We ran PET-OMat-S (machine-learned potential) on K₃Na₆As₂P (#71) (-3% (010) biaxial strain) and found that its energy relative to the unstrained cell is 5.471 meV/atom and its mean in-plane stress, positive in tension is -1.198 GPa. When MgCd₃Hg₂S₆ (#156) ([112̄0] axis strained by +1.6%, remaining dimensions unchanged) is calculated with BEEF-vdW, the energy relative to the unstrained cell is 1.187 meV/atom and the uniaxial stress, positive in tension is 1.104 GPa. We ran r2SCAN+rVV10 on 2H-MoTe₂ (#194) ([0001] axis strained by -1.5%, remaining dimensions unchanged) and found that its energy relative to the unstrained cell is 1.002 meV/atom and its uniaxial stress, positive in tension is -0.740 GPa. We ran PET-MAD-S 1.6 (machine-learned potential) on B2 PdAl (#221) (+2.4% biaxial (001) strain at constant perpendicular cell length) and found that its energy relative to the unstrained cell is 14.79 meV/atom and its mean in-plane stress, positive in tension is 6.644 GPa. We ran DFT (PBEsol) on Ta₂Nb₂AsN₃ (#25) (+0.8% (001) biaxial strain) and found that its energy relative to the unstrained cell is 2.726 meV/atom and its mean in-plane stress, positive in tension is 4.504 GPa. We ran DFT (PBEsol) on wurtzite BeO ([11̄00] axis strained by +3.6%, remaining dimensions unchanged) and found that its energy relative to the unstrained cell is 10.91 meV/atom and its uniaxial stress, positive in tension is 14.57 GPa. When Ca3SnSe4 (P4/mmm) (-0.8% biaxial strain in the (001) plane) is calculated with AM05, the energy relative to the unstrained cell is 1.446 meV/atom and the mean in-plane stress, positive in tension is -1.132 GPa. When BaSiP₂O₈ (#12) (-1% strain applied along the [010] axis) is calculated with DFT (PBEsol), the energy relative to the unstrained cell is 0.957 meV/atom and the uniaxial stress, positive in tension is -2.466 GPa.